## Σ5 [001] (110)/(7-10) asymmetrical tilt grain boundary in face-centered cubic aluminum
r²SCAN results
remark: not checked against measurements
W_sep referenced to bulk-cut surfaces after relaxation: 1.54 J m⁻²
Griffith work of fracture of the perfect crystal on the boundary planes: 2.24 J m⁻²